Simulation summary

Task: estimate the AM05 result for orthorhombic VNiPtSi₃ (I2₁2₁2₁, no. 24) (remark: doubtful: it includes the strain energy of another functional's geometry).
Answer: heat of formation -0.4 eV per atom

Q: What does LDA give for trigonal Mg₃RhPt₂ (P-3m1, no. 164) (remark: doubtful: it includes the strain energy of another functional's geometry)?
A: The heat of formation is -0.7 eV per atom.

Q: What does PET-OMat-S (machine-learned potential) give for monoclinic Pb₃CdSnTe₅ (Cm, no. 8)?
A: The heat of formation is -0.4 eV per atom.

Q: What does r2SCAN give for monoclinic Pb₂Ti₄O₉F₂ (C2/m, no. 12)?
A: The heat of formation is -3.0 eV per atom.

Q: What does rVV10 give for WTe2 (Pmn21)?
A: The heat of formation is 0.0 eV per atom.
In experiments on it, the formation enthalpy is -38 kJ/mol (single crystal, 298.15 K, fluorine combustion calorimetry).

Q: What does PBEsol give for monoclinic Ca₄Cd₃AuZn₈ (Cm, no. 8)?
A: The heat of formation is -0.3 eV per atom.

Task: estimate the HSE06 result for Mg4Pd6SnPb (C2/m).
Answer: heat of formation -0.8 eV per atom

Task: estimate the PBEsol result for AgPdAu2Sn16 (P2).
Answer: heat of formation -0.1 eV per atom

Q: What does PBEsol give for monoclinic Cs₂Tl₃Br₅ (C2/m, no. 12)?
A: The heat of formation is -1.3 eV per atom.

Q: What does r2SCAN give for Fe13Sn3 (Pm-3m)?
A: The heat of formation is 0.1 eV per atom.

Q: What does rVV10 give for orthorhombic TaV₂WTe₈ (Imm2, no. 44)?
A: The heat of formation is -0.2 eV per atom.

Q: What does r2SCAN+D4 give for MgIn2Se2Te2 (C2) (remark: doubtful: it includes the strain energy of another functional's geometry)?
A: The heat of formation is -0.8 eV per atom.

Task: estimate the SOGGA result for orthorhombic MnCuFeGe₃ (Imma, no. 74) (remark: doubtful: it includes the strain energy of another functional's geometry).
Answer: heat of formation -0.1 eV per atom

Q: What does MACE-MPA-0 (machine-learned potential) give for monoclinic SnPb₅Se₈ (C2/m, no. 12) (remark: doubtful: it includes the strain energy of another functional's geometry)?
A: The heat of formation is -0.4 eV per atom.

Q: What does HSE06 give for tetragonal YMn₂B₂ (I4/mmm, no. 139) (remark: doubtful: it includes the strain energy of another functional's geometry)?
A: The heat of formation is 0.1 eV per atom.

Q: What does r2SCAN give for orthorhombic Au₈In₂SnPbSb₄ (Cmmm, no. 65)?
A: The heat of formation is -0.1 eV per atom.

Task: estimate the HSE06 result for monoclinic TaV₂Rh₃Ni₆ (C2/m, no. 12).
Answer: heat of formation -0.3 eV per atom

Q: What does MS1 give for tetragonal GeGa₂Te₄ (I-4, no. 82)?
A: The heat of formation is -0.2 eV per atom.

Q: What does GAM give for monoclinic Ta₂Nb₂Ru₅Co (Cm, no. 8) (remark: doubtful: it includes the strain energy of another functional's geometry)?
A: The heat of formation is -0.2 eV per atom.

Task: estimate the r2SCAN result for Zn2SnAs3 (Cc).
Answer: heat of formation -0.2 eV per atom

Q: What does r2SCAN give for rhombohedral Pt₃Cu₄ (R3, no. 146) (remark: doubtful: it includes the strain energy of another functional's geometry)?
A: The heat of formation is -0.1 eV per atom.

Task: estimate the PBEsol result for monoclinic Cd₃Hg₂Se₂Te₃ (Cm, no. 8).
Answer: heat of formation -0.3 eV per atom

Task: estimate the MACE-MPA-0 (machine-learned potential) result for hexagonal Ti₄InSbN₂ (P-6m2, no. 187).
Answer: heat of formation -1.1 eV per atom

Task: estimate the BEEF-vdW result for monoclinic In₆GaAsP₂Sb₄ (Cm, no. 8) (remark: doubtful: it includes the strain energy of another functional's geometry).
Answer: heat of formation -0.1 eV per atom

Q: What does HSE06 give for laurionite-type SrHOI?
A: The heat of formation is -2.0 eV per atom.

Task: estimate the mBEEF result for triclinic Ba₄LiAg₃Hf₂S₁₀ (P1, no. 1) (remark: doubtful: it includes the strain energy of another functional's geometry).
Answer: heat of formation -1.6 eV per atom

Task: estimate the WC result for monoclinic Ge₅S₂SeTe₂ (Cm, no. 8) (remark: doubtful: it includes the strain energy of another functional's geometry).
Answer: heat of formation -0.2 eV per atom

Task: estimate the PET-OMat-S (machine-learned potential) result for monoclinic SrMgZnCuSi₂ (C2/m, no. 12).
Answer: heat of formation -0.3 eV per atom

Q: What does vdW-DF3-opt2 give for Cu3Au2Sn (C2)?
A: The heat of formation is 0.0 eV per atom.

Task: estimate the PBEsol result for monoclinic Ba₃SrPt₄In₈ (Cm, no. 8).
Answer: heat of formation -0.7 eV per atom

Task: estimate the rMS-RPBEl result for La3AuZn2 (P4/mmm) (remark: doubtful: it includes the strain energy of another functional's geometry).
Answer: heat of formation -0.5 eV per atom

Q: What does LDA give for orthorhombic Ba₄TeSeH₄ (Cmmm, no. 65) (remark: doubtful: it includes the strain energy of another functional's geometry)?
A: The heat of formation is -1.1 eV per atom.